DFT results

| crystal | space group | case | theory | result |
|---|---|---|---|---|
| W4Ir4MnCo7 | Pm | middle pair | PBEsol | density of states within about 0.4 eV of the Fermi energy 0.802 states/eV per atom; spin polarisation near the Fermi level 0.28 %; net spin magnetization integrated over the cell 1.939 μB; highest spin magnetic moment among all atomic sites 0.406 μB; binding energy E_b of the defect pair (negative for attraction) -0.045 eV |
| six-layer hexagonal RuBaO3 | - | substitutional Rb impurity at the Ba site (site 1 of 2), 1 out of 6 | PBEsol | density of states within about 0.4 eV of the Fermi energy 0.655 states/eV per atom |